First-principles data

Formula	Space group	System	Theory	Remark	Dopant segregation energy at the site closest to the fault plane, taken from the side of the polar fault with the lower dopant energy, negative values meaning segregation is favored [eV]	Dopant segregation energy at the most favorable site near the fault, taken from the side of the polar fault with the lower dopant energy, negative values meaning segregation is favored [eV]
cubic GaP	F-43m	Ge_P at the ISF on the (111) plane, charge state -1	r²SCAN (VASP)	not checked against measurements; uncertain by about 0.005 eV from the potential step across the fault	-0.001	-0.006